First-principles data

[HSE] Sr₃SnGe₂F₁₈ (space group Immm, No. 71): density = 3.073 g/cm^3, average nearest-neighbour interatomic distance = 1.921 Å, lattice parameter along the a axis = 6.033 Å, lattice parameter b = 8.570 Å, c-axis length = 18.16 Å, mean interatomic distance between tin and its 6 nearest neighbouring atoms = 1.964 Å
[PET-OMAD-S+D3(BJ) (machine-learned potential)] SbTeS (space group P1̄, No. 2): average volume per atom = 25.2 Å³/atom
[HSE] TiPt₂Al (space group P4/mmm, No. 123): DOS near E_F (about ±0.2 eV) = 0.477 states/eV per atom, Fermi velocity averaged over the Fermi surface = 4.556 10⁵ m/s
[HSE] CoSn₄ (space group Ccce, No. 68), (010) slab, 23.0-Å-thick slab: E_vac − E_F = 4.34 eV
[HISS] Co₃Pt₄Cu (space group P4/mmm, No. 123), (110) slab, 3.8-Å-thick slab (remark: doubtful: the cells may be in different spin or electronic states, so their differences needn't come from the stated change): DOS near E_F (about ±0.2 eV) = 0.296 states/eV per atom, spin polarisation in the vicinity of the Fermi level = -43.21 %, highest spin moment of any atom = 2.651 Bohr magnetons
[HISS] Co₄Ga₃Al (space group P4/mmm, No. 123), (110) slab, 4.0-Å-thick slab: DOS near E_F (about ±0.2 eV) = 0.238 states/eV per atom, spin polarisation in the vicinity of the Fermi level = 29.00 %, highest spin moment of any atom = 1.763 Bohr magnetons
[r²SCAN] CaPt₄Ge₂ (space group P4₂/mnm, No. 136), (001) slab, 7.9-Å-thick slab: surface energy σ = 1.42 J/m2
[r²SCAN+SOC] Pd₅Ag₂ (space group C2/c, No. 15), (001) slab, 7.1-Å-thick slab: DOS near E_F (about ±0.2 eV) = 1.482 states/eV per atom